Simulation summary

Formula & System & Functional & Zero-point correction to the activation barrier [eV] \\
\hline
α-cristobalite SiO$_2$(101) with single silanols (one OH per surface Si) at 4.9 per nm² & reaction O-Sn(NMe2)3* → O-SnH(NMe2)2* + MeN=CH2 (β-hydride elimination; following O-H* + Sn(NMe2)4 → O-Sn(NMe2)3* + HNMe2; the grafted Sn is bonded to one O of the surface), 1.63 nm² cell & r²SCAN+rVV10 & -0.18 \\
clean Si(100) surface in the p(2×2) buckled-dimer reconstruction & etch step (*Si)2(*SiBr)SiBr → (*Si)2SiBr2 + *Si (Br moving from its neighbour; once the site has reacted with 1 Br2), 1.18 nm² cell & r²SCAN+rVV10 & -0.04 \\